According to TASK, V_O near the a-Al2O3/a-In3GaZn2O8 interface (2.6 Å into the amorphous In3GaZn2O8 from interface 1) (remark: one site in one model; a metastable level in HSE06; the glass itself may hold the carrier; the same calculation in HSE06 missed its lab check) has an ε(+1/0) − E_VBM, a-In3GaZn2O8 of 1.27 eV.

According to TASK, missing O atom with S added, near the boundary of amorphous HfO2 on amorphous In3GaZn2O8 (0.5 Å into the amorphous In3GaZn2O8 from interface 1) (remark: one site in one model; one charge is only metastable; the glass itself may hold the carrier; the same calculation in HSE06 missed its lab check) has an ε(+1/0) − E_VBM, a-In3GaZn2O8 of -0.35 eV.